Simulation summary

| compound | symmetry | theory | remark | mixing enthalpy with respect to R3 Ca$_2$RuCuO$_6$ and R3 Sr$_2$RuCuO$_6$ [meV/atom] |
|---|---|---|---|---|
| SrCaRuCuO$_6$ | R3 | r2SCAN | doubtful: the cell and its end members may not have kept one structure | 17.50 |